Crystal  Symmetry  Case  Theory  Remark  Result
orthorhombic BaPbZrSnO6  Pmm2  -  SevenNet-0 (machine-learned potential)  -  atomic volume 14.9 A^3/atom
rhombohedral ordered Ga0.5Al0.5N  R3m  (11-20) surface plane, t_film = 9.4 Å  PBE+D4  doubtful: it includes the strain energy of another functional's geometry  specific surface energy 2.48 J/m2